Crystal  Space group  Theory  Remark  Energy relative to the composition-weighted average of Mg$_4$OF$_6$ and Ca$_4$OF$_6$ in their P42/nmc forms [meV/atom]
Ca$_2$Mg$_2$OF$_6$  Pmmn, orthorhombic  DFT (LDA)  doubtful: the cell and its end members may not have kept one structure  41.49